Calculated properties

crystal, case, theory, remark, C_Q(¹⁷O) [MHz]
amorphous InGaZnO4, "O atom (bonded to 1 In, 2 Ga and 1 Zn; 3.15 Å from the defect) at an O vacancy holding one H (charge +1; as H on metal; the missing O was bonded to 2 In and 1 Ga; nearest metals Ga at 1.9 Å, In at 2.1 Å, In at 2.7 Å, In at 3.5 Å and In at 3.6 Å)", LAK on r2SCAN geometries, such values missed their lab check; a learned potential made the glass, 3.80